Simulation summary

Compound; Space group; Theory; Volume per atom [Å³/atom]
Ti2TaB6; P6/mmm; DFT (LDA); 8